DFT results

At the mBEEF level, cubic arsenic monosulfide (Fm-3m, cubic) (remark: doubtful: it includes the strain energy of another functional's geometry) shows a ΔE (vs. C2/c phase) of 518.6 meV atom⁻¹.